DFT results

compound & case & theory & remark & quadrupole coupling C_Q of ¹⁷O [MHz] \\
\hline
low-density non-crystalline InGaZnO₄ (mass density 5.53 g/cm³) & O atom (bonded to 1 In and 2 Ga; 2.88 Å from the defect) at interstitial H (charge +1; as a hydroxyl; nearest metals Ga at 2.3 Å, Ga at 2.3 Å, Zn at 2.5 Å, In at 2.9 Å and In at 3.0 Å) & LAK on r²SCAN geometries & such values missed their lab check; a learned potential made the glass; includes a lasting rearrangement of the glass & 4.73 \\